DFT results

DD-RSH-CAM predicts that Dy2MgHfO6 in P2_1/c (remark: 4f levels left out) has a theoretical excess of the least direct gap over the band gap by DD-RSH-CAM of 0.25 eV.
DD-RSH-CAM predicts that NaAlO2 in Pna21 has a theoretical excess of the least direct gap over the band gap by DD-RSH-CAM of 0.05 eV.
DD-RSH-CAM with spin-orbit coupling predicts that ordered LiSrGa0.5Al0.5N2 in P-1 has a theoretical excess of the least direct gap over the band gap by DD-RSH-CAM of 0.00 eV.
DD-RSH-CAM with spin-orbit coupling gives Mg3ZrS4 in P63/mmc a theoretical excess of the least direct gap over the band gap by DD-RSH-CAM of 0.76 eV.
DD-RSH-CAM with spin-orbit coupling gives tin monosulfide in Pca2_1 a theoretical excess of the least direct gap over the band gap by DD-RSH-CAM of 0.00 eV.
DD-RSH-CAM with spin-orbit coupling predicts that bismuth arsenate in P2_1/m has a theoretical excess of the least direct gap over the band gap by DD-RSH-CAM of 0.09 eV.
DD-RSH-CAM gives aluminum vanadate in P3_121 a theoretical excess of the least direct gap over the band gap by DD-RSH-CAM of 0.02 eV.
DD-RSH-CAM with spin-orbit coupling gives Cd3ZnO4 in Pmn21 a theoretical excess of the least direct gap over the band gap by DD-RSH-CAM of 0.00 eV.
DD-RSH-CAM with spin-orbit coupling predicts that strontium zinc oxide in Pnma has a theoretical excess of the least direct gap over the band gap by DD-RSH-CAM of 0.00 eV.
DD-RSH-CAM with spin-orbit coupling predicts that Ba9Hg2Te9 in I4/mmm has a theoretical excess of the least direct gap over the band gap by DD-RSH-CAM of 0.26 eV.
DD-RSH-CAM with spin-orbit coupling gives Cs2Rb3Sr2Ta2O8F3 in P-1 a theoretical excess of the least direct gap over the band gap by DD-RSH-CAM of 0.00 eV.
DD-RSH-CAM with spin-orbit coupling gives ordered Mg0.25Hg0.75S in I-42m a theoretical excess of the least direct gap over the band gap by DD-RSH-CAM of 0.00 eV.
DD-RSH-CAM with spin-orbit coupling predicts that CsCuPd3Se4 in P3m1 has a theoretical excess of the least direct gap over the band gap by DD-RSH-CAM of 0.00 eV.
DD-RSH-CAM with spin-orbit coupling predicts that Ag2HgGeS4 in Pc has a theoretical excess of the least direct gap over the band gap by DD-RSH-CAM of 0.00 eV.
DD-RSH-CAM with spin-orbit coupling predicts that Yb2ScTaO6 in R3 has a theoretical excess of the least direct gap over the band gap by DD-RSH-CAM of 0.01 eV.
DD-RSH-CAM with spin-orbit coupling predicts that Rb2MgHfO2F4 in P4/mmm has a theoretical excess of the least direct gap over the band gap by DD-RSH-CAM of 0.57 eV.